GFN1-xTB (tight binding) run on B2NAs (space group P-4m2) finished: θD from elastic constants = 915.9 K